DFT results

Q: What does r2SCAN give for cubic InSb (indium(III) antimonide) (F$\bar{4}$3m) (under (111)[11$\bar{2}$] shear, all other stress components relaxed)?
A: The distance between the In-Sb neighbours that the load stretches most (at 0% shear strain) is 2.840 Å, the distance between the In-Sb neighbours that the load stretches most (at 1.4% shear strain) is 2.842 Å, the distance between the In-Sb neighbours that the load stretches most (at 3.5% shear strain) is 2.847 Å, the distance between the In-Sb neighbours that the load stretches most (at 7% shear strain) is 2.853 Å, the distance between the In-Sb neighbours that the load stretches most (at 10.5% shear strain) is 2.860 Å and the distance between the In-Sb neighbours that the load stretches most (at 14% shear strain) is 2.867 Å.